Computed values

t-HfO₂ (100) slab in vacuum (P42/nmc, 8 cation layers), 2 O removed from each face of the 37 Å² slab cell with 2 F added for each one, indexed using cell edges of 3.6, 3.6 and 5.2 Å by LDA on r2SCAN+rVV10 geometries (remark: not checked against measurements; it may have no barrier to the lower form; rough, as the bare film leaves this phase; only metastable) → energy change from the bare film (per O replaced by 2 F, taking up HF and giving off H2O, negative if favorable) -2.109 eV
free-standing ZrO₂ slab (parent phase: polar orthorhombic Pca21, orientation: (011), cation layers: 8), polarization along c, per 38 Å² cell: 1 H₂O on each side, 1 H⁺ removed from the positive side and added to the negative side by r2SCAN on r2SCAN+rVV10 geometries (remark: not checked against measurements; rough, as the bare film leaves this phase) → energy change from the bare film (per cell, taking up H2O, negative if favorable) -2.341 eV